Calculated properties

[DFT-LDA] Ge2As2Te5 (space group P-3m1) (remark: doubtful: the k-points may have missed a band edge, or a crossing of bands): hole mass (harmonic mean over directions) = 0.072 m_e
[GGA-PBEsol] Ga2InScO6 (space group No. 164): hole mass (harmonic mean over directions) = 2.193 m_e, shear modulus (Hill average) = 80.45 GPa, Young's modulus (Hill average) = 211.6 GPa, elastic constant C11 = 290.1 GPa, elastic constant C12 = 152.0 GPa
[GLLB-SC] GeSiO4 (space group Fmmm), at 16 GPa (remark: doubtful): hole mass (harmonic mean over directions) = 2.644 m_e
[GGA-PBEsol] Sn2CdMgO6 (space group No. 146): hole mass (harmonic mean over directions) = 2.179 m_e